Calculated properties

compound & space group & case & method & calculated bandgap [eV] \\
\hline
PbSnCl4 & C2/m & - & GW (G0W0@PBE) & 3.93 \\
Hg6Si2O7 & C2/m & +1% biaxial strain in the (010) plane & PBE+D3(BJ) & 1.17 \\